First-principles data

Formula	Space group	Case	Method	Remark	Formation energy [eV per atom]
orthorhombic tungsten telluride	-	free-standing 2D crystal, thickness 1 layer	PET-OMAD-S (machine-learned potential)	doubtful: it includes the strain energy of another functional's geometry	-0.06
CuPt-ordered Ga2PAs	R3m	-	PET-OMat-S (machine-learned potential)	-	-0.37